SCAN+rVV10 run on InGa5P6 in P2, neutral P vacancy (next to 3 Ga and 1 In), relative to the pure elements, supercell of 24 atoms (remark: doubtful: it includes the strain energy of another functional's geometry) finished: ΔEf = 3.12 eV
GGA-PBEsol run on YNiP in P63/mmc, neutral P vacancy, relative to the pure elements, supercell of 36 atoms finished: ΔEf = 4.45 eV
BEEF-vdW run on InAl5P3As3 in P3m1, neutral P vacancy (site 2 of 3), 36-atom cell, from the pure elements (remark: doubtful: it includes the strain energy of another functional's geometry) finished: ΔEf = 1.95 eV
PET-OMAD-S (machine-learned potential) run on ZrCu4Al8 in Immm, neutral Al vacancy (12-fold site), relative to the pure elements, supercell of 26 atoms finished: ΔEf = 0.21 eV
GGA-PBEsol run on Cu6BiO8 in Fm-3m, neutral interstitial O, relative to the pure elements, supercell of 30 atoms finished: ΔEf = 0.66 eV
GAM run on ZrPt5Zn4 in P4/mmm, neutral Pt vacancy (site 2 of 3), relative to the pure elements, supercell of 40 atoms (remark: doubtful: it includes the strain energy of another functional's geometry) finished: ΔEf = 2.85 eV
HSE06+D3(BJ) run on HfSnS4 in C2/m, neutral interstitial Hf, relative to the pure elements, supercell of 36 atoms (remark: doubtful: it includes the strain energy of another functional's geometry) finished: ΔEf = -3.19 eV
rev-vdW-DF2 run on Ba5Bi2P in P-1, neutral Ba vacancy (13-fold site), relative to the pure elements, supercell of 32 atoms (remark: doubtful: it includes the strain energy of another functional's geometry) finished: ΔEf = 0.61 eV
GAM run on Ca2RhPt3Ga4 in P-4m2, neutral Pt vacancy (4-fold site), 30-atom cell, from the pure elements (remark: doubtful: it includes the strain energy of another functional's geometry) finished: ΔEf = 1.53 eV
OFR2 run on La2Rh4AlGe3 in P-4m2, neutral interstitial Al, relative to the pure elements, supercell of 30 atoms (remark: doubtful: it includes the strain energy of another functional's geometry) finished: ΔEf = 1.49 eV
SevenNet-l3i5 (machine-learned potential) run on TiIrSi in P31m, neutral Ti antisite on the Ir site, relative to the pure elements, supercell of 27 atoms finished: ΔEf = 0.08 eV
MACE-MPA-0 (machine-learned potential) run on TiV2Ir in F-43m, neutral Ti antisite on the vanadium site (next to 4 Ir and 4 V), relative to the pure elements, supercell of 32 atoms finished: ΔEf = -0.34 eV
r2SCAN+D3(BJ) run on ordered InSe0.875S0.125 in P3m1, neutral In vacancy (site 2 of 8), relative to the pure elements, supercell of 48 atoms finished: ΔEf = 2.86 eV
DFT-LDA run on ZrIrIn5 in P4/mmm, neutral Ir vacancy, relative to the pure elements, supercell of 28 atoms (remark: doubtful: it includes the strain energy of another functional's geometry) finished: ΔEf = 1.07 eV
r2SCAN+D3(BJ)-ATM run on double perovskite Ba2ZnUO6, neutral Zn antisite on the Ba site, relative to the pure elements, supercell of 30 atoms finished: ΔEf = 5.26 eV
HSE06 hybrid DFT run on Sc3Se in Pnma, neutral interstitial Sc, Se-rich environment, 32 atoms per supercell (remark: doubtful: it includes the strain energy of another functional's geometry) finished: ΔEf = 4.06 eV